At the harmonic transition-state theory on r2SCAN+rVV10//rev-vdW-DF2 level, the decomposition of surface-bound CH3CH2CH3 to surface-bound CH3CH2CH2 and hydrogen adatom on Ru(10-11) (remark: the same calculation in rev-vdW-DF2 missed its lab check on barriers) shows a log10 of the forward rate constant in s⁻¹ (200 °C) of 7.7, a log10 of the forward rate constant in s⁻¹ (300 °C) of 8.4, a log10 of the forward rate constant in s⁻¹ (400 °C) of 9.0, a log10 of the backward rate constant in s⁻¹ (300 °C, per site at unit coverages) of 2.4 and a log10 of the reaction probability per collision from the gas (300 °C) of -1.7. At the r2SCAN-D4//PBE0-D3(BJ) level, the gas-phase reaction MoCpEt(CO)3 → MoCpEt(CO)2 + CO (remark: this method missed its lab check) shows a bond dissociation enthalpy at 298 K of 120.9 kJ/mol.